Simulation summary

[HSE] O replacing a dangling-bond N atom whose three back-bonds go to Ga, near the SiO2/GaN interface on the polar faces of GaN, 1.1 Å into the GaN from interface 2, the N face, (000-1), of GaN against SiO2 (remark: one site in one model): length of the O atom's shortest bond, to Ga (charge state 0) = 1.870 Å, intrinsic atomic orbital (IAO) charge of the O atom (charge state 0) = -0.74 e